Calculated properties

formula, symmetry, theory, volume [Å3/atom]
CsTmS2, "R-3m, #166", PBEsol, 27.6